[AM05] InGaSTe (Pm, #6), Bi-on-Te substitution (4-fold site), 1 in 8 (remark: doubtful: it includes the strain energy of another functional's geometry): energy of substitution = 1.22 eV
[PET-OMat-S (machine-learned potential)] Ti2V2GeSi (P4mm, #99), Zr-on-vanadium substitution, 1 in 8: energy of substitution = 0.83 eV
[DFT (LDA)] SnSe (I4/mmm, #139), S-on-Se substitution, 1 in 18 (remark: doubtful: it includes the strain energy of another functional's geometry): energy of substitution = -0.26 eV
[DFT-r2SCAN] Cd3HgS2Se2 (R3m, #160), Ga-on-Hg substitution, 1 in 4 (remark: doubtful): energy of substitution = -0.51 eV
[vdW-DF-C09] V2Ir3Pt3 (P-6m2, #187), Mo-on-vanadium substitution (site 2 of 2), 1 in 6 (remark: doubtful: it includes the strain energy of another functional's geometry): energy of substitution = 0.79 eV
[BEEF-vdW] MnFe3Si4 (R3, #146), Mo-on-Fe substitution, 1 in 12 (remark: doubtful: it includes the strain energy of another functional's geometry): energy of substitution = 0.91 eV
[DFT-r2SCAN] Sc4RhNi2Zn (R-3m, #166), Ag-on-Rh substitution, 1 in 4: energy of substitution = 1.89 eV
[DFT-r2SCAN] PdCu4 (C2/m, #12), Au-on-Pd substitution, 1 in 6: energy of substitution = 0.27 eV
[r2SCAN+rVV10] ZnAl2O4 spinel, Zr-on-Zn substitution, 1 in 8: energy of substitution = 2.15 eV
[DFT-r2SCAN] In2Ga5P2As5 (P1, #1), Ge-on-In substitution (next to 4 As), 1 in 4 (remark: doubtful): energy of substitution = 1.42 eV
[DFT-PBEsol] double perovskite Ba2MgMoO6, Sb-on-Mg substitution, 1 in 4: energy of substitution = 5.87 eV
[DFT-HSE06] Ba2AuIn4Ge3 (C222), Sb substituting for Ge (4-fold site), 1 in 9: energy of substitution = -0.20 eV